Computed values

[r²SCAN] Al3BSb2As2 (space group Amm2): frequency of the highest optical mode at Γ in the computed cell = 543.8 cm^-1, energy of mixing ΔE_mix (reference states: Al3BSb4 and Al3BAs4, both in space group Amm2) = 43.72 meV per atom
[HSE06] tetragonal AlGaHf4Ni4Sb2 (space group I-4, #82): frequency of the highest optical mode at Γ in the computed cell = 328.0 cm^-1, energy of mixing ΔE_mix (reference states: Hf2Ni2AlSb and Hf2Ni2GaSb, both in space group I-42d) = 0.198 meV per atom
[SevenNet-l3i5 (machine-learned potential)] tetragonal CrRh2Sn (space group I4/mmm, #139), +1% uniaxial strain parallel to [110]: frequency of the highest optical mode at Γ in the computed cell = 223.3 cm^-1, energy relative to the unstrained structure = 0.553 meV per atom, applied uniaxial stress (σ > 0 for tension) = 1.103 GPa
[r²SCAN] In2Ga2NSb3 (space group Pmm2): frequency of the highest optical mode at Γ in the computed cell = 496.6 cm^-1
[r²SCAN] monoclinic AsBa4Bi3Cd2 (space group Cm, #8): frequency of the highest optical mode at Γ in the computed cell = 142.9 cm^-1, energy of mixing ΔE_mix (reference states: Ba2CdBi2 and Ba2CdAs2, both in space group Cmc21) = 7.788 meV per atom
[PBEsol] triclinic La4Na2OS11Ta2 (space group P1, #1): frequency of the highest optical mode at Γ in the computed cell = 632.0 cm^-1, energy of mixing ΔE_mix (reference states: NaLa2TaO6 and NaLa2TaS6, both in space group P21/c) = 16.18 meV per atom, mh* (harmonic average over directions) = 0.724 m₀
[r²SCAN] cubic scandium fluoride: frequency of the highest optical mode at Γ in the computed cell = 652.0 cm^-1
[r²SCAN] trigonal FeO6OsSr (space group P312, #149) (remark: doubtful): frequency of the highest optical mode at Γ in the computed cell = 754.8 cm^-1
[r²SCAN] GaAlBSb3 (space group Imm2): frequency of the highest optical mode at Γ in the computed cell = 506.7 cm^-1
[r²SCAN] orthorhombic LiSH (lithium hydrosulfide) (space group Ama2, #40): frequency of the highest optical mode at Γ in the computed cell = 2680 cm^-1
[r²SCAN] Mg2TeS (space group Cm): frequency of the highest optical mode at Γ in the computed cell = 333.4 cm^-1, energy of mixing ΔE_mix (reference states: MgTe and MgS, both in space group P63mc) = 55.77 meV per atom
[HSE06] tetragonal FePdScZr (space group I4/mmm, #139) (remark: doubtful): frequency of the highest optical mode at Γ in the computed cell = 241.2 cm^-1, energy of mixing ΔE_mix (reference states: Zr2FePd and Sc2FePd, both in space group P4/mmm) = -68.58 meV per atom
[PET-OMat-S (machine-learned potential)] monoclinic Ba2GePb (space group C2, #5): frequency of the highest optical mode at Γ in the computed cell = 134.2 cm^-1
[r²SCAN] tetragonal AgGa4InSe4Te4 (space group P-42m, #111): frequency of the highest optical mode at Γ in the computed cell = 257.4 cm^-1
[r²SCAN] cubic BaBiK (space group F-43m, #216): frequency of the highest optical mode at Γ in the computed cell = 110.2 cm^-1
[HSE06] tetragonal Cd2HgS4Zn (space group P-42m, #111): frequency of the highest optical mode at Γ in the computed cell = 296.8 cm^-1, energy of mixing ΔE_mix (reference states: Cd3HgS4 and Zn3HgS4, both in space group P-43m) = 5.116 meV per atom
[r²SCAN] YLuF2Cl4 (space group C2): frequency of the highest optical mode at Γ in the computed cell = 476.5 cm^-1, energy of mixing ΔE_mix (reference states: LuFCl2 and YFCl2, both in space group C2/c) = 0.506 meV per atom
[HSE06] Hg3MgZn3Se7 (space group P1): frequency of the highest optical mode at Γ in the computed cell = 283.9 cm^-1, energy of mixing ΔE_mix (reference states: Hg3Zn4Se7 and Hg3Mg4Se7, both in space group R3) = 1.682 meV per atom
[HSE06] rhombohedral nickel trifluoride (space group R-3c, #167) (remark: doubtful: the cell's symmetry or starting geometry may have kept it from a lower structure): frequency of the highest optical mode at Γ in the computed cell = 787.8 cm^-1
[r2SCAN+D3(BJ)] Rb2CuAuO4 (space group Amm2): frequency of the highest optical mode at Γ in the computed cell = 646.3 cm^-1, energy of mixing ΔE_mix (reference states: RbCuO2 and RbAuO2, both in space group Cmcm) = 12.94 meV per atom
[MACE-MPA-0 (machine-learned potential)] Bi3GaO (space group Pm-3m): frequency of the highest optical mode at Γ in the computed cell = 310.7 cm^-1
[r²SCAN] SrNiIn3 (space group Fmm2): frequency of the highest optical mode at Γ in the computed cell = 216.4 cm^-1
[SevenNet-0 (machine-learned potential)] orthorhombic Ag2O2S (space group Fdd2, #43): frequency of the highest optical mode at Γ in the computed cell = 448.7 cm^-1
[MACE-MPA-0 (machine-learned potential)] monoclinic GdMgPt2Sc2 (space group C2/m, #12): frequency of the highest optical mode at Γ in the computed cell = 269.6 cm^-1
[PBEsol] orthorhombic In4P3Sb (space group Pmm2, #25): frequency of the highest optical mode at Γ in the computed cell = 317.9 cm^-1
[r²SCAN] orthorhombic F2LuS2Sc (space group Imma, #74): frequency of the highest optical mode at Γ in the computed cell = 417.7 cm^-1, energy of mixing ΔE_mix (reference states: ScSF and LuSF, both in space group P4/nmm) = 12.28 meV per atom
[r²SCAN] rhombohedral SnTe (tin(II) telluride) (space group R3m, #160): frequency of the highest optical mode at Γ in the computed cell = 88.98 cm^-1
[r2SCAN+D3(BJ)-ATM] orthorhombic YAlO3 (yttrium orthoaluminate) (space group Imma, #74): frequency of the highest optical mode at Γ in the computed cell = 784.8 cm^-1
[r²SCAN] cubic Cd3HgS4 (space group P-43m, #215): frequency of the highest optical mode at Γ in the computed cell = 286.0 cm^-1, energy of mixing ΔE_mix (reference states: CdS and HgS, both in space group F-43m) = 2.123 meV per atom
[MACE-MPA-0 (machine-learned potential)] rhombohedral NiCN2 (nickel carbodiimide) (space group R-3m, #166), (0001) plane strained biaxially by -3%: frequency of the highest optical mode at Γ in the computed cell = 1960 cm^-1, energy relative to the unstrained structure = 11.95 meV per atom, average in-plane stress (σxx + σyy)/2 (tensile > 0) = -6.861 GPa
[HSE06] monoclinic Pb3SSeTe (space group C2/m, #12): frequency of the highest optical mode at Γ in the computed cell = 190.7 cm^-1, energy of mixing ΔE_mix (reference states: Pb3STe2 and Pb3SSe2, both in space group P-3m1) = 13.95 meV per atom
[r²SCAN] cubic AgPt3Sb4Yb4 (space group P-43m, #215): frequency of the highest optical mode at Γ in the computed cell = 152.1 cm^-1, energy of mixing ΔE_mix (reference states: YbPtSb and YbAgSb, both in space group F-43m) = -6.314 meV per atom